At the r²SCAN level, the (112) surface of tantalum cobalt boride TaCoB2 (Pnma, #62) (spin polarization neglected) shows a surface energy of 3.21 J/m². According to r²SCAN+rVV10, the (111) surface of HgIn4Te3 (P2/c) has a surface energy of 0.41 J/m².